At the TM level, Y3Au3Ag3AlGa2 [No. 44] (remark: doubtful: it includes the strain energy of another functional's geometry) shows an energy of mixing from YAuAgAl and YAuAgGa in the F-43m structure of -3.561 meV/atom.